Simulation summary

4H-silicon carbide, F_{C}-Mg_{Si} pair, 4H polytype, charge state -1, point group Cs by PBEsol at r2SCAN's lattice → F–Si bond length at the defect 1.658 Å
β-Si3N4(0001) with 6.0 F and 6.0 NH per nm², surface F atom (bonded to Si, and to Hf of the adsorbate; level with the adsorbate-free surface's top heavy atom) beside intact adsorbed HfBr4, coverage 0.67 per nm² by r2SCAN+rVV10 → length of the F–Si bond 1.63 Å, distance from surface F to the bonded Hf atom of the adsorbate 2.48 Å